Simulation summary

Crystal & Space group & System & Method & Calculated energy gap [eV] \\
\hline
Y$_{5}$RuAg$_{4}$ & - & film, in (101) orientation,, slab thickness of about 10 Å, indexed in the ordered cell, Ag atoms nearest the surface replaced with Cu & HSE06 & 0.0 \\
CsC$_{2}$N$_{5}$(001) slab & No. 15 & 9.0-Å-thick slab & HSE12 & 6.2 \\